Calculated properties

- orthorhombic La5NiAg2 [Pbam]: r2SCAN meta-GGA nearest-neighbour bond length d(La–Ni) 2.72 Å, nearest-neighbour bond length d(La–Ag) 3.11 Å
- FeCr2V3(PO4)6 [P1]: HSE06 hybrid DFT calculated band gap 2.3 eV